1. chalcopyrite magnesium silicon nitride, -1.2% biaxial strain in the (001) plane: DFT (r2SCAN) frequency of the lowest Γ-point optical mode (negative values denote imaginary frequencies) 317.4 cm-1
2. Ru3Rh (space group Pm-3m): optB86b-vdW frequency of the lowest Γ-point optical mode (negative values denote imaginary frequencies) 126.1 cm-1
3. ordered Ge0.75Si0.25 (space group P-4m2, no. 115), +1.5% shear strain between [100] and [001]: Tersoff (force field) frequency of the lowest Γ-point optical mode (negative values denote imaginary frequencies) 168.8 cm-1
4. ordered In0.5Ga0.5As (space group P3m1, no. 156): DFT-LDA frequency of the lowest Γ-point optical mode (negative values denote imaginary frequencies) 46.09 cm-1
5. ordered Hf0.5Zr0.5O2 (space group P-4m2, no. 115), +3% biaxial strain in the (001) plane: DFT (PBEsol) frequency of the lowest Γ-point optical mode (negative values denote imaginary frequencies) -54.56 cm-1, mean clamped-ion dielectric constant 5.417
6. BeZn3S4 (space group P3m1, no. 156): PET-MAD-S 1.6+D3(BJ) (machine-learned potential) frequency of the lowest Γ-point optical mode (negative values denote imaginary frequencies) 60.31 cm-1
7. IrCu2NiAl4 (space group Pmm2, no. 25): SevenNet-l3i5 (machine-learned potential) frequency of the lowest Γ-point optical mode (negative values denote imaginary frequencies) -46.31 cm-1
8. ScSn2 (space group Fd-3m): PET-MAD-S 1.6 (machine-learned potential) frequency of the lowest Γ-point optical mode (negative values denote imaginary frequencies) -97.41 cm-1